Calculated properties

## FeBa2I6 (Fm-3m, cubic)
LDA results
calculated lowest direct bandgap: 0.395 eV

## monoclinic Mo2ZrO8 (C2/c, monoclinic), (010) biaxial strain, ε = -1.5%
PBE+U results
calculated E_gap: 3.15 eV

## SnSiO4 (I-4), +1% biaxial strain in the (110) plane
PBEsol results
conduction-band effective mass: 0.61 m_e

## BaSe3 (P-421m), -3% uniaxial strain along [100]
PBEsol results
strain energy: 3.040 meV atom⁻¹
uniaxial tensile stress (negative in compression): -1.222 GPa